First-principles data

GGA-PBEsol run on CuCNSe in Cmc2_1 finished: volume = 19 Å³ per atom
GGA-PBEsol run on Rb2TlFeO4 in I-4 (remark: not the ground state) finished: volume = 18 Å³ per atom
GGA-PBEsol run on CaMg5ZnCu in Imm2 finished: volume = 22 Å³ per atom
GGA-PBEsol run on NaCl-type neptunium arsenide, (001) facet, 5.7 Å film finished: density of states within about 0.2 eV of the Fermi level = 3.344 states/eV per atom, spin polarisation near the Fermi level = 97.19 %, largest spin moment on one atom = 3.491 μB